First-principles data

Crystal & Method & Remark & Jump rate per path parallel to the step at its foot, 25 °C [s⁻¹] & Jump rate per path parallel to the step at its foot, 100 °C [s⁻¹] & Jump rate per path parallel to the step at its foot, 250 °C [s⁻¹] & Jump rate per path parallel to the step at its foot, 400 °C [s⁻¹] \\
\hline
single Ir adatom at a B-type step on Ir(111) with In in every other edge site & transition-state theory on RPBE with r²SCAN+rVV10's prefactor & the same calculation in r2SCAN+rVV10 missed its lab check on barriers; the adatom is metastable, as it's lower once it enters or rearranges the surface; the added element's arrangement is assumed & 1.2 & 360 & 230000 & 8.3e+06 \\
a single Rh adatom at a B step (with a triangular microfacet), with Sb in every second site of its edge, of Rh(111) & transition-state theory on r²SCAN+rVV10 with PBEsol's prefactor & this method missed its lab check on barriers; the adatom is metastable, as it's lower once it enters or rearranges the surface; the slab's magnetism may be an artefact; the added element's arrangement is assumed & 39 & 5400 & 1.5e+06 & 3.4e+07 \\
single silver adatom at a close-packed step of Cu(100) & transition-state theory on r²SCAN+rVV10 & this method missed its lab check on barriers & 1.1e+08 & 8.1e+08 & 8e+09 & 2.8e+10 \\
lone molybdenum adatom at a close-packed step on Mo(110) whose edge has magnesium in every second site & transition-state theory on PBEsol with r²SCAN+rVV10's prefactor & the same calculation in r2SCAN+rVV10 missed its lab check on barriers; the adatom is metastable, as it's lower once it enters or rearranges the surface; the added element's arrangement is assumed & 1.2e-05 & 0.034 & 290 & 44000 \\